DFT results

r2SCAN meta-GGA gives O vacancy decorated with 2 H atoms near the amorphous Al2O3/amorphous SiO2 interface (within non-crystalline SiO2, 0.5 Å from interface no. 1) (remark: one site in one model; the same calculation in HSE06 missed its lab check) a transition level above valence band of amorphous Al2O3 (0/-2) of 4.19 eV. r2SCAN with HSE06 band edges predicts that Co on In's site in InAlP2 (P-4m2) (in the growth that favours it most, with chemical potentials relative to the elements of -0.38 eV for Co and -0.1 eV for In) (remark: the defect may not keep this charge in a larger cell; an unsure finite-size correction; not checked against measurements) has a formation energy with Fermi level at valence band top (charge -3) of 7.91 eV. PBEsol (partly with r2SCAN force constants) + T-matrix and Boltzmann transport gives substitutional Na on the Zn site in GaInO4Zn (R3m) (ordered host, 1×10²⁰ defects per cm³ in charge state -1, excluding free-carrier scattering) (remark: the same calculation in r2SCAN missed its lab check on dopants that give free carriers; the defect's scattering is probably a little low; the change in the bonds probably reaches beyond the atoms calculated; the real, disordered material conducts heat much less well) a mean phonon-defect scattering rate from the force-constant change alone (0.5 THz) of 0.018 ns⁻¹, a mean phonon-defect scattering rate from the force-constant change alone (1 THz) of 0.32 ns⁻¹ and a mean phonon-defect scattering rate from the force-constant change alone (1.5 THz) of 2.6 ns⁻¹. HSE06 hybrid DFT predicts that C_i near the SiO2/4H-SiC(1-100) interface (1.0 Å into the amorphous SiO2 from interface 2, bonded to 1 C + 3 Si at charge +2, bonded to 1 C + 2 Si at charge -2, Fermi level at the VBM of 4H-SiC, against graphite) (remark: one site in one model; its depth differs with its charge; not checked against measurements) has a formation energy (charge +2) of 0.74 eV. DD-r2SCAN gives a pair made of substitutional Cl on the O site and the Cu vacancy in cuprite (Cu2O) (minimum-energy configuration at every charge state) (remark: not checked against measurements) a lowest principal value of the elastic dipole (positive if it expands the crystal) (charge 0) of 0.6 eV, a middle principal value of the elastic dipole (positive if it expands the crystal) (charge 0) of 1.5 eV and a highest principal value of the elastic dipole (positive if it expands the crystal) (charge 0) of 1.5 eV. DFT (PBEsol) gives randomly distributed P_Al substitutional defects in Al2Cu (I4/mcm) (4% of Al sites, equivalent to 2.9 per 100 total lattice sites) a root-mean-square displacement of the atoms from their lattice sites of 0.06 Å and a largest principal strain against the perfect crystal at equal volume (in any cell, uncertain by up to 2 points) of 0.8 %. HSE06-D3(BJ)//r2SCAN+rVV10 predicts that the reaction Si-H* + Ta(NtBu)(NEt2)3 → Si-Ta(NtBu)(NEt2)2* + HNEt2 (ligand exchange on a hydrogen-ended surface) on H-terminated Si(100)-(2×1) with one H per dimer atom (periodic cell with a 1.18 nm² cross section) (remark: crowded by its periodic images; its k-points omit Γ, so the gap may be too wide) has a calculated gap of the thin slab with its surface states (at the transition state) of 2.05 eV. r2SCAN with a full core hole gives an O atom (neighbours Zn at 2.00 Å (which has 4 O), In at 2.14 Å (5 O), In at 2.19 Å (5 O), In at 2.23 Å (7 O)) in amorphous In-Zn oxide (In:Zn = 5:1) (defect-free, quenched sample 3, 1 eV broadening, energy scale calibrated to ZnO's measured peak) (remark: such values missed their lab check; a learned potential made the glass) an onset of the O K-edge absorption (where the cross-section reaches 0.25 Mb) of 531.72 eV, a centroid of the O K-edge absorption (over 528 to 548 eV) of 538.39 eV, a peak energy of the O K-edge absorption (1st of 4 peaks) of 533.6 eV, a peak energy of the O K-edge absorption (2nd of 4 peaks) of 536.0 eV, a peak energy of the O K-edge absorption (3rd of 4 peaks) of 538.4 eV and a peak energy of the O K-edge absorption (4th of 4 peaks) of 546.7 eV. r2SCAN+rVV10 predicts that a gain peak (mostly the O-H stretch of hydrogen-bonded OH bonded to Si) in the infrared difference spectrum (after less before, reacting groups only, field normal to the surface, 20 cm-1 line width) of the step O-Ru(C5H5)* + H2O + H2O → O-Ru(OH)* + CpH + H2O (earlier: RuCp2 binds at O-H and loses Cp as CpH) on α-cristobalite SiO2(101) slab bearing 4.9 single silanols (≡Si-OH) per square nanometer of surface (lateral cell size 1.6 nm²) (remark: not checked against measurements; the product may have lower forms) has an infrared intensity gained (per cell, as that of one line of the same height) of 130 km/mol. r2SCAN+rVV10//rev-vdW-DF2 gives F atom adsorbed on Ru–Si-terminated CsCl-structured RuSi(110) bearing 3.1 Cl/nm² (simulation cell of 0.97 nm² in the surface plane) (remark: the same calculation in rev-vdW-DF2 missed its lab check on clean surfaces) an adsorption energy (negative if bound) of -4.61 eV and a change in adsorption energy from the clean surface (positive if weaker) of -0.10 eV. transition-state theory on RPBE//r2SCAN+rVV10 predicts that the etch step *In + *OH + HF(g) → *In-F + H2O(g) (HF turning OH into H2O; once the site has reacted with 1 HF) on pristine bixbyite In2O3(111) (periodic slab with a lateral area of 1.78 nm²) (remark: not checked against measurements; the barrier may be largely the molecule's release from another site) has a log10 of the rate of crossing the barrier in s⁻¹ (from the gas at 1 Torr, per free site, 250 °C) of -0.3, a log10 of the rate of crossing the barrier in s⁻¹ (from the gas at 1 Torr, per free site, 600 °C) of 1.5, a log10 of the rate constant of crossing the barrier in s⁻¹ (from the adsorbed state, 25 °C) of -3.2, a log10 of the rate constant of crossing the barrier in s⁻¹ (from the adsorbed state, 250 °C) of 4.3 and a log10 of the rate constant of crossing the barrier in s⁻¹ (from the adsorbed state, 600 °C) of 8.4. r2SCAN on r2SCAN+rVV10 geometries gives a slab model of the orthorhombic Pca21 Hf0.5Zr0.5O2 (011) surface (free-standing, 8 cation layers) (c as the polar axis, Hf and Zr alternating plane by plane, 37 Å² slab cell with 2 × (F replacing O on its negative face plus F⁻ added on its positive face)) (remark: not checked against measurements; includes the effect of the field from its faces' net charge; it may have no barrier to the lower form; only metastable) an excess energy per surface area (mean of both faces, relative to the crystal and free HF and H2O at 0 K) of 0.673 J/m² and an energy relative to the bulk monoclinic (P21/c) phase and free HF and H2O at 0 K of 251.5 meV per cation. rev-vdW-DF2 gives the band of the antisymmetric N-H stretch of NH2 bonded to Hf (one mode per cell) at the reacting site before the step N-HfCl2(NH2)* + NH3 → N-HfCl(NH2)2* + HCl (earlier: HfCl4 binds at N-H and loses Cl as HCl, then NH3 replaces the grafted group's Cl with NH2, releasing HCl) on β-Si3N4(0001) with 6.0 NH2/nm² and 6.0 NH/nm² (lateral cell size 1.5 nm²) a mean length of the stretching bonds of 1.026 Å. B3LYP-D4/C-PCM predicts that the third transition state in the aqueous cleavage of the Si-O bond of Si(OH)3-OSi(CH3)3 (a cluster model of a silylated oxide or low-k film) by water (3 further explicit waters, in pure water, associative path; at this point: Si-O breaks) has a Si-O distance (bond to the leaving group) of 2.234 Å and a magnitude of the imaginary frequency of 135 cm-1. r2SCAN+rVV10 gives ferroelectric orthorhombic (Pca2_1) Hf0.5Zr0.5O2(001) sandwiched between TiC(110) electrodes under short-circuit conditions (8 cation planes thick, ordered alloy, rock-salt TiC strained to fit the film, single domain, polarization counted from cubic fluorite, planes counted from the interface that the polarization points away from) (remark: not checked against measurements; an electrode reconstructed; an interface reacted) an out-of-plane polar cation-anion offset in cation plane 2 of 0.31 Å, an out-of-plane polar cation-anion offset in cation plane 3 of 0.26 Å, an out-of-plane polar cation-anion offset in cation plane 4 of 0.26 Å, an out-of-plane polar cation-anion offset in cation plane 5 of 0.26 Å, an out-of-plane polar cation-anion offset in cation plane 6 of 0.25 Å and an out-of-plane polar cation-anion offset in cation plane 7 of 0.25 Å. r2SCAN meta-GGA predicts that a Ga atom (neighbours O at 1.83, 1.83, 1.83 and 1.89 Å; nearest metal Zn at 2.73 Å; 3.57 Å from the defect) at interstitial H (charge +1; as a hydroxyl; nearest metals Ga at 2.2 Å, Ga at 2.4 Å, Ga at 2.6 Å, Ga at 3.1 Å and Zn at 3.3 Å) in amorphous Ga-Zn oxide (Ga:Zn = 2:1) (remark: such values missed their lab check; a learned potential made the glass) has a quadrupole coupling C_Q of ⁷¹Ga of 21.4 MHz and a field-gradient asymmetry η of 0.56.